Computed values

compound	space group	method	result
Li₄HoEr₃S₈	R3̄m	r2SCAN shifted to the HSE06 gap	long-wavelength index of refraction 2.32; optical dielectric constant 5.40; 589 nm refractive index 2.44; birefringence Δn at long wavelengths 0.095; birefringence value (Δn) at λ = 589 nm 0.118; νd 16
C₆H₄F₂O (difluorophenol)	P2₁2₁2₁	r2SCAN+rVV10 shifted to the HSE06 gap	long-wavelength index of refraction 1.71; optical dielectric constant 2.93; 589 nm refractive index 1.75; birefringence Δn at long wavelengths 0.169; birefringence value (Δn) at λ = 589 nm 0.188; νd 25
Ba5SrLa2Fe4O15	Cc	r2SCAN+U shifted to the HSE06 gap	long-wavelength index of refraction 2.00; optical dielectric constant 4.00; 589 nm refractive index 2.05; birefringence Δn at long wavelengths 0.028; birefringence value (Δn) at λ = 589 nm 0.033; νd 27
Ba₆P₃Cl₂	C2/m	r2SCAN+rVV10 shifted to the HSE06 gap	long-wavelength index of refraction 2.56; optical dielectric constant 6.53; 589 nm refractive index 2.81; birefringence Δn at long wavelengths 0.117; birefringence value (Δn) at λ = 589 nm 0.187; direct-transition absorption onset at α = 1 × 10⁴ cm⁻¹ 0.94 eV
DyErSe₂Br₂	Pmm2	r2SCAN+rVV10 shifted to the HSE06 gap	long-wavelength index of refraction 2.23; optical dielectric constant 4.95; 589 nm refractive index 2.34; birefringence Δn at long wavelengths 0.187; birefringence value (Δn) at λ = 589 nm 0.255; νd 14
La₃CdAlS₇	P6₃	r2SCAN shifted to the HSE06 gap	long-wavelength index of refraction 2.48; optical dielectric constant 6.13; 589 nm refractive index 2.61; birefringence Δn at long wavelengths 0.010; birefringence value (Δn) at λ = 589 nm 0.010; νd 14
CaCd₂O₃	P3̄m1	r2SCAN shifted to the HSE06 gap	long-wavelength index of refraction 2.09; optical dielectric constant 4.37; 589 nm refractive index 2.18; birefringence Δn at long wavelengths 0.021; birefringence value (Δn) at λ = 589 nm 0.028; direct-transition absorption onset at α = 1 × 10⁴ cm⁻¹ 3.17 eV
Ba6N3H2I	P-3m1	r2SCAN+rVV10 shifted to the HSE06 gap	long-wavelength index of refraction 2.37; optical dielectric constant 5.60; 589 nm refractive index 2.66; birefringence Δn at long wavelengths 0.011; birefringence value (Δn) at λ = 589 nm 0.033; direct-transition absorption onset at α = 1 × 10⁴ cm⁻¹ 2.25 eV